Simulation summary

Compound, System, Theory, Remark, Force pulling the H3O back (at 6.65 fs) [eV/Å], Force pulling the H3O back (at 13.52 fs) [eV/Å], Force pulling the H3O back (at 20.25 fs) [eV/Å], Force pulling the H3O back (at 26.98 fs) [eV/Å], Force pulling the H3O back (at 34.29 fs) [eV/Å], Force pulling the H3O back (at 41.39 fs) [eV/Å]
HBr-modified a-HfO₂ (10.0 HBr per nm² added to the bare surface), "recoil ejection of H3O from the surface, non-covalently held H₃O, kicked as one body along the outward normal with 6.074 eV, O depth 1.36 Å from the topmost atom, 1.19 nm² cell, 0 K, one trajectory", r2SCAN molecular dynamics, a learned potential made the glass, 0.60, 0.70, 0.55, 0.65, 0.86, 0.86